L12 Pt<sub>3</sub>Ag, orientation-averaged, single crystal, diffuse surface scattering (p = 0); RPBE + a Boltzmann size-effect model (remark: not checked against measurements; its bulk resistivity comes from a calculation that missed its lab check); square-wire resistivity at 295 K (5 nm wide): 25.5 μΩ cm; square-wire resistivity at 295 K (10 nm wide): 17.9 μΩ cm; square-wire resistivity at 295 K (20 nm wide): 13.8 μΩ cm; square-wire resistivity at 295 K (50 nm wide): 11.4 μΩ cm
rearranged form of bare monoclinic HfO2(001), after replacing 5.7 O per nm² by S, 1.05 nm² slab cell; HSE06//r2SCAN+rVV10 (remark: a rebuilt layer, which a real surface needn't reach); shift of the vacuum level from the unmodified surface (against the potential deep in the slab): 0.88 eV